the reaction Si(CH3)3(OC(CF3)(CHC(CF3)(O)))* → hfac* + Si(CH3)3* on Cu(111) (hfac: hexafluoroacetylacetonate) was studied in rev-vdW-DF2 (remark: this method missed its lab check), where its E_a from the adsorbed reactant equals 1.43 eV and its E_TS − E(gas-phase reactant) equals 0.64 eV. Within DD-r2SCAN, interstitial Ag in β-Si3N4 (P63/m) (in its lowest form at each charge) (remark: the supercell may bias an open shell's anisotropy; not checked against measurements) is found to have a lowest eigenvalue of the elastic dipole tensor in charge state 0 (positive for lattice expansion) of 3.3 eV, an intermediate eigenvalue of the elastic dipole tensor in charge state 0 (positive for lattice expansion) of 10.6 eV and a highest principal component of the elastic dipole tensor, P_max (charge state 0, positive for expansion of the host) of 10.6 eV.